Relaxed structures from a DFT study of these cases:
- C on O's site with added H near the interface of amorphous HfO2 on amorphous InGaZn4O7
- C on O's site near the interface of amorphous HfO2 on amorphous InGaZn4O7

They can include metastable forms and reference structures, such as a clean host or a free molecule. Learned potentials proposed many of the starting structures, and made any amorphous part.

A periodic cell (CGa11HHf40In11O156Zn44, charge +7), relaxed in r2SCAN:
264
Lattice="11 0 0 0 11 0 0 0 26.5684" pbc="T T T"
O 5.067 2.614 0.039
O 4.384 8.577 0.181
O 10.986 7.114 0.515
O 2.945 6.472 0.609
O 9.781 9.473 0.813
In 1.42 2.528 0.88
O 6.772 8.915 0.912
Zn 7.258 6.994 1.06
Zn 0.197 10.782 1.054
Zn 2.753 8.392 1.293
O 1.185 4.502 1.435
Zn 5.971 1.733 1.483
O 6.093 5.345 1.455
In 8.052 10.443 1.504
O 5.144 10.949 1.587
O 1.842 9.985 1.654
Zn 4.351 6.045 1.9
O 10.854 1.543 2.058
Zn 10.185 7.897 2.113
Zn 3.303 0.125 2.208
O 7.829 1.377 2.196
O 2.603 1.938 2.511
Zn 5.581 9.148 2.476
O 8.753 4.045 2.594
Ga 9.279 2.321 2.742
O 8.411 7.232 2.67
O 4.215 7.885 2.742
Zn 6.755 4.063 2.781
Zn 1.406 5.252 3.143
O 5.581 2.517 3.398
O 7.048 10.005 3.538
O 3.395 5.501 3.645
O 0.06 6.595 3.657
Zn 0.918 1.807 3.773
In 3.616 3.238 3.867
In 8.971 5.639 3.925
O 10.152 9.267 3.914
Zn 5.828 0.469 4.118
O 3.899 0.001 4.162
Zn 8.172 8.629 4.205
O 1.529 3.586 4.331
Ga 3.633 7.27 4.374
O 9.822 1.892 4.528
O 6.975 4.841 4.578
O 2.158 8.455 4.579
Ga 0.355 8.089 4.724
Zn 9.954 10.975 4.793
Ga 2.647 10.18 5.15
O 1.139 0.387 5.316
O 8.166 7.207 5.5
Zn 6.374 6.351 5.601
O 4.961 7.6 5.574
Zn 6.21 3.503 5.705
O 9.903 4.904 5.714
Zn 0.864 4.594 5.786
O 4.264 3.117 5.881
Zn 9.442 3.03 6.111
O 5.935 0.181 6.191
O 8.97 10.636 6.422
O 0.005 8.065 6.546
Zn 5.261 9.253 6.603
Zn 4.475 1.396 6.811
O 2.044 5.708 6.816
O 3.301 9.653 6.805
Ga 1.047 1.395 6.899
O 7.663 2.558 6.92
Ga 7.55 0.607 7.049
In 9.513 6.576 6.952
O 0.296 3.039 7.084
Zn 3.694 4.675 7.109
O 5.678 5.046 7.189
Zn 10.212 9.629 7.533
O 2.686 1.126 7.757
Zn 1.677 7.287 7.954
O 0.107 0.426 8.215
O 6.131 8.594 8.206
Ga 2.564 10.3 8.349
Zn 0.957 4.452 8.45
O 8.087 5.868 8.407
O 5.231 2.057 8.511
In 6.66 3.576 8.693
O 10.876 6.082 8.681
In 6.032 6.547 8.688
O 7.474 0.186 8.854
O 2.825 4.049 8.879
O 1.313 9.042 8.947
O 3.645 6.986 9.037
O 9.404 8.413 8.997
Zn 3.381 2.278 9.425
O 3.945 10.379 9.6
Ga 9.334 6.459 9.68
Zn 5.595 0.584 9.762
Ga 0.238 1.345 9.794
Zn 4.459 8.544 9.816
In 7.523 9.19 9.768
O 10.944 3.283 9.958
O 5.689 4.882 10.02
In 3.699 5.332 10.343
Zn 8.137 1.067 10.523
O 1.86 1.345 10.622
O 6.222 7.708 10.622
In 10.867 9.284 10.553
O 7.415 2.838 10.662
O 10.009 0.399 10.821
O 4.383 1.701 11.093
C 10.759 3.82 11.141
O 8.689 5.845 11.227
O 6.859 10.707 11.296
O 0.259 4.966 11.392
H 1.725 4.524 11.546
O 9.069 8.616 11.503
In 3.24 10.857 11.604
Zn 5.743 2.846 11.846
O 2.608 4.18 11.791
Zn 8.187 4.159 11.902
O 1.436 9.637 11.945
O 10.068 3.197 12.01
O 4.242 9.028 11.995
O 3.82 6.485 12.15
Zn 2.375 2.307 12.346
Ga 5.357 7.554 12.255
Zn 10.228 1.265 12.635
Zn 2.589 8.056 12.55
Zn 8.435 9.986 12.646
Zn 8.38 7.089 12.674
Zn 5.895 10.87 13.095
O 5.059 4.019 13.222
Zn 0.371 5.724 13.321
O 4.024 0.419 13.518
O 0.892 1.396 13.47
Zn 3.41 5.04 13.534
O 6.53 6.961 13.511
O 8.706 0.749 13.598
O 6.284 1.798 13.641
O 8 4.009 13.841
Zn 0.876 10.394 13.761
O 1.435 7.306 13.851
O 9.607 6.36 13.999
O 7.032 9.533 13.986
O 10.058 9.704 14.013
O 2.788 2.92 14.164
Zn 6.316 5.023 14.238
Ga 7.954 2.21 14.453
Zn 10.575 7.961 14.578
Hf 4.634 2.353 14.713
O 0.283 4.583 14.848
Hf 0.919 2.713 15.149
O 4.384 8.406 15.129
O 1.991 9.989 15.247
Zn 3.924 10.33 15.204
O 3.14 5.72 15.295
O 9.623 2.781 15.364
Hf 8.518 10.29 15.407
Hf 9.313 4.89 15.532
Hf 6.469 7.939 15.509
O 7.311 5.878 15.713
Hf 2.526 7.628 15.828
O 8.597 8.217 15.846
O 5.144 3.883 15.97
O 4.791 0.895 16.132
O 7.718 1.174 16.099
O 0.555 8.101 16.306
O 0.375 1.3 16.456
O 6.739 9.748 16.517
O 2.198 3.16 16.671
O 9.854 10.29 16.876
Hf 3.477 4.631 17.021
Hf 1.146 10.395 17.109
O 9.8 6.024 17.185
O 5.601 7.07 17.193
Hf 9.324 2.001 17.347
O 8.15 3.845 17.31
Hf 9.888 8.039 17.449
Hf 6.139 0.361 17.542
Hf 6.629 5.206 17.547
O 2.8 8.988 17.458
O 2.968 6.488 17.671
O 10.632 3.549 17.828
O 2.27 0.655 18.127
Hf 1.242 2.295 18.46
O 5.001 4.479 18.492
Hf 4.24 7.966 18.484
O 5.072 9.959 18.638
O 7.911 0.823 18.675
O 0.162 9.379 18.709
O 10.504 1.135 18.761
O 8.537 8.731 18.786
O 7.762 6.017 18.924
O 2.543 3.928 19.05
Hf 9.575 4.937 19.067
O 5.426 1.645 19.175
O 0.515 6.908 19.413
Hf 9.484 10.557 19.57
O 5.726 7.495 19.874
Hf 4.351 3.302 20.089
O 8.78 3.338 20.055
Hf 1.779 5.559 20.192
O 3.038 7.506 20.276
Hf 7.769 7.67 20.337
Hf 1.17 8.709 20.328
Hf 4.476 10.945 20.313
O 0.098 4.441 20.367
O 2.571 10.226 20.43
O 1.058 2.016 20.534
Hf 7.314 1.907 20.595
O 9.087 0.974 21.05
O 9.123 6.301 20.952
O 0.112 10.373 21.036
O 3.594 1.621 21.1
O 6.054 3.528 21.087
O 8.744 9.33 21.135
O 6.308 0.265 21.249
O 3.623 4.958 21.205
Hf 10.339 2.654 21.386
Hf 4.784 7.388 21.669
Hf 1.804 0.619 21.826
O 4.652 9.461 21.793
O 0.099 8.052 22.067
O 1.381 5.938 22.234
O 6.772 8.114 22.21
O 7.595 2.354 22.672
O 5.838 5.921 22.658
Hf 10.088 6.042 22.674
Hf 9.922 9.882 22.714
O 0.014 1.155 22.854
O 10.224 3.975 22.921
Hf 6.298 10.082 22.89
O 1.729 3.306 22.97
O 1.89 9.72 23.008
Hf 6.515 4.05 23.079
Hf 2.978 4.698 23.147
O 3.57 7.253 23.289
Hf 1.583 7.729 23.494
O 8.188 10.661 23.526
O 8.226 5.381 23.59
O 9.019 7.955 23.628
O 4.617 3.489 23.706
O 2.463 1.046 23.81
Hf 7.132 7.083 24.088
O 5.654 0.537 24.243
Hf 0.607 2.423 24.457
O 0.055 6.684 24.537
Hf 7.791 1.386 24.611
O 5.849 8.767 24.558
O 10.846 9.608 24.612
Zn 9.16 4.008 24.825
O 2.506 5.718 24.831
O 9.588 2.005 24.931
Hf 4.042 1.929 24.998
O 7.173 3.409 25.014
Hf 1.886 10.44 24.974
O 5.654 6.044 25.304
O 2.21 8.438 25.311
Hf 3.99 7.172 25.426
O 2.403 2.95 25.643
O 10.981 4.079 25.611
Hf 9.901 8.093 25.614
O 3.65 0.054 25.865
O 8.169 7.123 25.907
O 0.834 0.877 26.036
Hf 5.508 10.141 26.148
O 7.269 0.304 26.272
Zn 5.948 4.343 26.282
Hf 1.096 5.623 26.332

A periodic cell (CGa11HHf40In11O156Zn44, charge +7), relaxed in r2SCAN:
264
Lattice="11 0 0 0 11 0 0 0 26.5684" pbc="T T T"
O 5.098 2.595 0.09
O 4.362 8.554 0.263
O 10.998 7.086 0.508
O 2.95 6.432 0.638
O 9.802 9.435 0.826
In 1.454 2.461 0.925
O 6.766 8.848 0.929
Zn 7.326 6.942 1.079
Zn 0.244 10.711 1.104
O 1.138 4.438 1.409
Zn 6.034 1.675 1.501
O 6.137 5.322 1.468
Zn 2.79 8.311 1.471
In 8.057 10.356 1.535
O 5.184 10.886 1.706
O 1.87 9.924 1.766
Zn 4.381 6.005 1.95
O 10.901 1.464 2.103
Zn 10.217 7.833 2.133
Zn 3.338 0.069 2.272
O 7.864 1.278 2.261
O 2.659 1.879 2.519
Zn 5.583 8.946 2.507
O 8.828 3.956 2.637
O 8.46 7.135 2.71
Ga 9.321 2.222 2.795
Zn 6.835 4.065 2.771
O 4.178 7.755 2.921
Zn 1.464 5.134 3.118
O 5.689 2.469 3.478
O 7.076 9.834 3.541
O 3.463 5.313 3.588
O 0.136 6.495 3.666
Zn 0.962 1.718 3.815
In 3.666 3.137 3.903
O 10.197 9.148 3.92
In 9.065 5.557 3.977
Zn 5.867 0.281 4.081
O 3.901 0.115 4.315
O 1.567 3.496 4.336
Zn 8.233 8.528 4.287
O 9.862 1.77 4.573
O 7.084 4.716 4.626
Ga 3.545 6.982 4.621
O 2.202 8.387 4.62
Ga 0.41 7.994 4.74
Zn 10.035 10.845 4.862
Ga 2.705 10.08 5.187
O 1.166 0.265 5.338
Zn 6.357 3.137 5.437
O 8.221 7.095 5.578
O 5.034 7.418 5.614
Zn 6.447 6.18 5.676
Zn 1.016 4.639 5.771
O 10.007 4.868 5.783
O 4.404 3.042 5.905
Zn 9.53 2.979 6.106
O 2.48 5.899 6.234
O 6.034 10.985 6.168
O 9.036 10.358 6.437
O 0.114 7.939 6.571
Zn 5.387 9.072 6.568
Zn 4.498 1.202 6.682
O 3.434 9.574 6.835
Ga 1.067 1.312 6.892
O 7.725 2.37 6.85
Ga 7.655 0.403 7.027
O 0.442 3.014 6.956
Zn 3.848 4.666 7.018
In 9.562 6.531 7.051
O 5.877 4.999 7.352
Zn 10.426 9.56 7.673
O 2.69 1.016 7.757
Zn 1.766 7.193 7.768
O 10.934 0.52 8.133
O 6.216 8.369 8.236
O 5.217 1.822 8.419
Ga 2.638 10.207 8.368
Zn 0.939 4.147 8.467
O 0.204 5.926 8.477
In 6.575 3.34 8.569
O 2.857 4.014 8.718
O 7.504 0.02 8.845
O 8.415 5.98 8.799
In 6.329 6.325 8.931
O 3.402 6.971 8.945
O 1.221 9.185 8.901
O 9.603 8.373 9.108
Zn 3.393 2.219 9.306
Zn 4.541 8.405 9.479
O 3.962 10.221 9.685
Zn 5.593 0.448 9.782
Ga 0.188 1.106 9.817
O 10.708 3.051 9.768
Ga 9.977 6.423 9.826
In 7.613 9.047 9.777
O 5.474 4.655 10.085
In 3.459 5.386 10.278
Zn 8.115 0.965 10.482
O 7.381 2.767 10.53
O 1.801 1.391 10.619
O 6.07 7.608 10.661
C 10.112 3.531 10.806
O 9.614 4.708 10.836
In 10.928 8.994 10.755
O 9.966 0.18 10.867
O 4.381 1.668 10.969
O 0.104 6.894 11.249
H 1.132 5.037 11.251
O 6.797 10.678 11.304
Zn 5.473 3.132 11.543
O 1.883 4.471 11.5
O 8.758 8.501 11.549
In 3.22 10.94 11.638
O 9.921 2.823 11.845
Zn 8.023 3.808 12.013
O 1.45 9.744 12.022
O 3.616 6.518 12.11
Zn 1.892 2.571 12.199
Ga 5.165 7.591 12.277
O 4.232 9.158 12.372
Zn 2.506 8.147 12.627
Zn 8.323 10.043 12.609
Zn 10.195 0.998 12.706
Zn 8.1 7.365 12.955
O 4.926 4.093 13.106
Zn 0.243 6.105 13.119
Zn 5.801 10.871 13.101
O 0.818 1.431 13.524
O 3.922 0.558 13.567
O 8.585 0.76 13.648
O 6.201 1.855 13.628
Zn 3.264 5.129 13.551
O 6.283 6.963 13.589
O 7.881 4.066 13.847
O 2.642 3.158 13.908
O 9.442 6.48 13.946
Zn 0.902 10.396 13.851
O 1.374 7.51 14.022
O 6.99 9.489 14.004
O 10.016 9.769 13.969
Zn 6.147 5.036 14.309
Ga 7.838 2.239 14.483
O 0.149 4.681 14.508
Hf 4.502 2.414 14.552
Zn 10.426 8.04 14.703
Hf 0.853 2.862 15.072
O 9.583 2.835 15.314
O 3.109 5.876 15.317
Zn 3.909 10.46 15.266
Hf 9.27 4.948 15.444
O 4.334 8.536 15.369
O 1.994 10.06 15.354
Hf 8.456 10.348 15.429
Hf 6.386 8.012 15.59
O 7.302 5.95 15.719
O 5.101 3.99 15.818
Hf 2.439 7.756 15.908
O 8.624 8.309 15.962
O 4.76 1.058 16.118
O 7.631 1.258 16.115
O 0.437 1.444 16.448
O 0.441 8.299 16.385
O 2.221 3.285 16.534
O 6.695 9.834 16.528
O 9.767 10.689 16.855
Hf 3.506 4.72 16.985
O 9.912 5.998 17.069
O 5.57 7.096 17.244
Hf 1.079 10.521 17.156
Hf 9.373 1.938 17.277
O 8.165 3.904 17.326
Hf 6.097 0.487 17.529
Hf 6.678 5.282 17.557
Hf 9.904 7.943 17.608
O 2.64 9.028 17.637
O 10.639 3.562 17.746
O 2.933 6.524 17.75
O 2.285 0.753 18.122
Hf 1.26 2.395 18.429
O 5.053 4.474 18.437
Hf 4.204 8.045 18.513
O 5.036 10.028 18.621
O 7.898 0.904 18.691
O 0.061 9.489 18.71
O 10.537 1.216 18.796
O 7.907 6.2 18.795
O 8.516 8.85 18.789
O 2.574 4.001 18.978
Hf 9.588 4.898 18.974
O 5.417 1.692 19.185
O 0.429 7.006 19.314
Hf 9.443 10.65 19.583
O 5.713 7.522 19.885
Hf 4.353 3.357 20.068
O 8.777 3.408 20.073
Hf 1.787 5.66 20.097
O 0.143 4.48 20.235
Hf 4.485 0.001 20.321
O 3.002 7.575 20.299
Hf 7.768 7.754 20.342
Hf 1.153 8.816 20.286
O 2.568 10.301 20.43
O 1.118 2.088 20.526
Hf 7.31 1.97 20.62
O 9.076 6.372 20.965
O 0.114 10.448 21.043
O 9.088 1.061 21.078
O 3.626 1.679 21.12
O 6.046 3.596 21.084
O 6.327 0.288 21.243
O 3.587 4.994 21.16
O 8.737 9.402 21.15
Hf 10.379 2.713 21.35
Hf 4.785 7.441 21.692
Hf 1.821 0.686 21.836
O 4.642 9.512 21.808
O 0.101 8.117 22.028
O 1.357 5.978 22.169
O 6.762 8.164 22.231
O 7.515 2.364 22.705
O 5.822 5.962 22.667
Hf 10.053 6.114 22.663
Hf 9.934 9.936 22.723
O 10.171 4.059 22.822
O 0.027 1.199 22.853
Hf 6.292 10.131 22.908
O 1.686 3.33 23.001
O 1.902 9.761 23.003
Hf 6.481 4.083 23.103
Hf 2.938 4.734 23.11
O 3.552 7.236 23.287
Hf 1.583 7.767 23.454
O 8.195 5.41 23.606
O 9.021 7.974 23.63
O 8.185 10.69 23.551
O 4.579 3.527 23.726
O 2.485 1.069 23.836
Hf 7.12 7.112 24.11
O 5.651 0.57 24.266
Hf 0.617 2.402 24.497
O 0.082 6.716 24.513
Hf 7.765 1.404 24.649
O 5.826 8.798 24.587
O 10.866 9.618 24.605
Zn 9.162 4.022 24.757
O 2.52 5.689 24.841
O 9.58 2.018 24.918
Hf 4.057 1.95 25.034
O 7.161 3.425 25.029
Hf 1.914 10.44 24.977
O 5.653 6.064 25.323
O 2.238 8.446 25.283
O 10.974 4.099 25.538
Hf 3.959 7.162 25.469
Hf 9.927 8.093 25.613
O 2.401 2.932 25.694
O 3.663 0.061 25.912
O 8.191 7.131 25.91
O 0.839 0.839 26.064
Hf 5.495 10.111 26.205
O 7.245 0.296 26.322
Zn 5.952 4.349 26.3
Hf 1.1 5.588 26.328

A periodic cell (CGa11HHf40In11O156Zn44, charge +7), relaxed in r2SCAN:
264
Lattice="11 0 0 0 11 0 0 0 26.5684" pbc="T T T"
O 5.066 2.649 0.03
O 4.402 8.607 0.192
O 10.977 7.149 0.539
O 2.939 6.529 0.612
In 1.375 2.606 0.843
O 9.778 9.509 0.844
O 6.781 8.965 0.935
Zn 0.184 10.84 1.047
Zn 7.247 7.039 1.09
Zn 2.753 8.465 1.282
Zn 5.962 1.802 1.489
O 1.182 4.57 1.456
O 6.07 5.401 1.464
In 8.056 10.506 1.524
O 5.137 0.008 1.598
O 1.845 10.064 1.641
Zn 4.336 6.118 1.909
O 10.814 1.626 2.03
Zn 10.135 7.914 2.126
Zn 3.288 0.236 2.181
O 7.817 1.455 2.186
O 2.565 2.046 2.493
Zn 5.578 9.208 2.48
Ga 9.249 2.433 2.721
O 8.712 4.158 2.663
O 8.367 7.295 2.736
Zn 6.717 4.158 2.835
O 4.201 7.965 2.752
Zn 1.345 5.33 3.163
O 5.541 2.6 3.377
O 7.034 10.086 3.548
O 3.337 5.593 3.632
Zn 0.886 1.923 3.736
O 10.996 6.661 3.7
In 3.579 3.357 3.844
In 8.916 5.731 4.044
O 10.091 9.358 3.965
Zn 5.789 0.545 4.076
O 3.843 0.142 4.162
Zn 8.127 8.697 4.244
O 1.481 3.68 4.372
Ga 3.589 7.349 4.369
O 9.806 2.029 4.499
O 2.094 8.528 4.537
O 6.907 4.987 4.623
Zn 9.928 0.11 4.735
Ga 0.294 8.168 4.748
Ga 2.581 10.265 5.086
O 1.085 0.487 5.268
O 8.125 7.337 5.62
O 4.876 7.662 5.609
Zn 6.34 6.476 5.731
O 4.225 3.322 5.849
Zn 6.169 3.667 5.783
Zn 0.787 4.67 5.828
O 9.835 5.04 5.861
Zn 9.411 3.111 6.112
O 5.873 0.239 6.155
O 8.991 10.957 6.424
Zn 4.418 1.524 6.636
O 10.955 8.175 6.579
Zn 5.125 9.314 6.646
Ga 1.075 1.516 6.836
O 3.175 9.74 6.753
O 7.628 2.665 6.919
O 1.965 5.761 6.89
Ga 7.456 0.736 7.009
O 0.214 3.077 7.128
In 9.441 6.731 7.148
Zn 3.678 4.791 7.209
O 5.731 5.11 7.322
Zn 10.125 9.83 7.454
O 2.723 1.276 7.636
Zn 1.473 7.354 7.855
O 0.437 0.326 8.231
O 5.158 2.209 8.334
O 5.916 8.613 8.288
Ga 2.4 10.425 8.269
Zn 0.862 4.534 8.519
In 6.681 3.551 8.737
O 8.113 6.191 8.66
O 7.281 0.248 8.81
O 10.807 6.187 8.845
O 2.733 4.079 8.918
In 6.034 6.516 8.926
O 9.416 8.869 8.946
O 1.53 8.906 9.013
O 3.865 6.824 9.08
Zn 5.463 0.631 9.431
Zn 3.371 2.304 9.367
O 3.844 10.454 9.467
In 7.455 9.191 9.589
Zn 4.21 8.581 9.656
Ga 0.312 1.313 9.819
O 10.897 3.221 9.954
Ga 9.353 6.442 10.083
O 5.623 4.646 10.201
In 3.641 5.256 10.414
Zn 8.174 0.907 10.512
In 0 9.178 10.452
O 1.939 1.397 10.637
O 7.461 2.663 10.591
O 6.578 7.582 10.733
O 10.104 0.294 10.757
O 4.566 1.593 10.931
C 10.72 3.711 11.164
O 8.493 5.42 11.3
O 0.156 4.886 11.414
O 9.64 7.86 11.386
O 7.389 10.366 11.39
Zn 5.654 3.022 11.619
H 1.643 4.51 11.608
In 3.383 10.867 11.569
O 4.307 8.943 11.719
O 2.514 4.155 11.884
O 1.558 9.649 11.896
O 10.134 3.01 12.045
Zn 8.183 3.744 12.033
O 3.858 6.451 12.154
Ga 5.427 7.512 12.171
Zn 2.165 2.262 12.39
Zn 2.632 8.03 12.47
Zn 8.6 9.254 12.501
Zn 10.159 0.969 12.622
Zn 8.239 6.532 12.802
Zn 6.225 10.854 13.03
O 5.027 3.908 13.197
Zn 0.409 5.668 13.348
O 4.248 0.278 13.451
O 0.803 1.279 13.498
Zn 3.449 5.016 13.53
O 6.426 6.794 13.547
O 6.382 1.745 13.627
Zn 0.936 10.271 13.706
O 8.732 0.656 13.752
O 1.496 7.257 13.805
O 10.071 9.549 13.796
O 7.15 9.315 13.894
O 8.007 3.939 13.952
O 9.642 6.258 14.063
O 2.79 2.708 14.16
Zn 6.252 4.858 14.356
Ga 7.998 2.14 14.544
Hf 4.68 2.224 14.626
Zn 10.62 7.882 14.551
O 0.322 4.503 14.858
O 4.413 8.331 15.084
Zn 3.996 10.252 15.143
Hf 0.923 2.618 15.159
O 2.036 9.946 15.219
O 3.159 5.644 15.281
Hf 8.532 10.224 15.324
O 9.667 2.731 15.448
Hf 6.503 7.849 15.473
Hf 9.359 4.825 15.599
O 7.344 5.813 15.742
Hf 2.569 7.561 15.801
O 8.618 8.146 15.822
O 5.156 3.803 15.906
O 4.814 0.833 16.116
O 7.754 1.111 16.169
O 0.601 7.995 16.273
O 6.743 9.718 16.415
O 0.421 1.26 16.519
O 2.202 3.118 16.677
O 9.98 10.16 16.691
Hf 3.511 4.558 16.996
Hf 1.2 10.336 17.089
O 9.827 5.993 17.226
O 5.639 7.035 17.196
Hf 9.328 1.985 17.409
O 8.166 3.81 17.355
Hf 9.913 8.03 17.41
O 2.837 8.93 17.434
Hf 6.165 0.305 17.519
Hf 6.667 5.191 17.587
O 3.018 6.426 17.647
O 10.655 3.519 17.903
O 2.313 0.59 18.149
Hf 1.273 2.229 18.455
O 5.028 4.415 18.469
Hf 4.263 7.915 18.474
O 5.11 9.906 18.631
O 7.928 0.767 18.709
O 0.182 9.345 18.693
O 10.518 1.057 18.759
O 8.572 8.714 18.781
O 7.794 5.992 18.962
O 2.558 3.881 19.068
Hf 9.62 4.934 19.11
O 5.44 1.607 19.163
O 0.541 6.86 19.435
Hf 9.501 10.522 19.611
O 5.75 7.459 19.878
Hf 4.369 3.263 20.087
O 8.809 3.31 20.071
Hf 1.81 5.518 20.214
O 3.057 7.471 20.268
Hf 7.789 7.657 20.344
Hf 1.181 8.672 20.322
Hf 4.486 10.913 20.291
O 2.582 10.185 20.44
O 1.044 1.984 20.535
O 0.106 4.446 20.455
Hf 7.332 1.88 20.598
O 9.136 6.293 20.986
O 0.125 10.337 21.047
O 9.103 0.946 21.074
O 3.598 1.588 21.084
O 6.072 3.498 21.088
O 3.655 4.939 21.215
O 8.753 9.305 21.158
O 6.304 0.262 21.261
Hf 10.349 2.633 21.414
Hf 4.802 7.37 21.669
Hf 1.818 0.593 21.825
O 4.671 9.442 21.782
O 0.117 8.032 22.085
O 6.784 8.104 22.221
O 1.42 5.937 22.259
O 7.637 2.356 22.674
O 5.862 5.91 22.667
Hf 10.133 6.012 22.683
Hf 9.932 9.868 22.737
O 0.032 1.143 22.866
Hf 6.303 10.076 22.898
O 1.769 3.31 22.954
O 10.271 3.943 22.982
O 1.893 9.722 23.028
Hf 6.545 4.043 23.077
Hf 3.012 4.701 23.165
O 3.597 7.272 23.299
Hf 1.605 7.73 23.51
O 8.194 10.661 23.531
O 8.263 5.385 23.607
O 4.649 3.486 23.703
O 9.03 7.979 23.655
O 2.477 1.049 23.806
Hf 7.153 7.083 24.098
O 5.666 0.538 24.249
Hf 0.622 2.451 24.437
Hf 7.812 1.392 24.612
O 0.06 6.694 24.558
O 5.861 8.775 24.573
O 10.848 9.633 24.64
O 2.521 5.745 24.837
O 9.604 2.015 24.946
Zn 9.175 4.014 24.869
Hf 4.051 1.939 24.995
O 7.186 3.419 25.021
Hf 1.888 10.461 24.986
O 5.662 6.061 25.31
O 2.217 8.458 25.327
Hf 4.01 7.203 25.433
O 2.417 2.977 25.62
Hf 9.899 8.117 25.631
O 0.006 4.083 25.659
O 3.659 0.073 25.873
O 8.167 7.146 25.935
O 0.844 0.913 26.032
Hf 5.524 10.169 26.152
O 7.283 0.328 26.277
Zn 5.951 4.37 26.288
Hf 1.106 5.676 26.343
